Simulation summary

gaseous AsF5, name: arsenic pentafluoride by binary-encounter-Bethe (BEB) theory on Hartree-Fock orbitals with an ωB97M-V threshold (remark: not checked against measurements; its ionization threshold is unsure) => total electron-impact ionization cross section at 500 eV 4.52 Å², total electron-impact ionization cross section at 1000 eV 2.91 Å²
gaseous WF6, name: tungsten hexafluoride by binary-encounter-Bethe (BEB) theory on Hartree-Fock orbitals with an ωB97M-V threshold (remark: not checked against measurements; Hartree-Fock's electronic state may differ from DFT's) => total electron-impact ionization cross section at 500 eV 5.67 Å², total electron-impact ionization cross section at 1000 eV 3.67 Å²
gaseous SeF6, name: selenium hexafluoride by binary-encounter-Bethe (BEB) theory on Hartree-Fock orbitals with an ωB97M-V threshold (remark: not checked against measurements; its ionization threshold is unsure) => total electron-impact ionization cross section at 500 eV 5.27 Å², total electron-impact ionization cross section at 1000 eV 3.41 Å²